tetragonal Hg2KSr [#123] | r²SCAN | E_f: -0.4 eV per atom
orthorhombic AsSrTl [#62] | HSE06 | calculated bandgap: 0.6 eV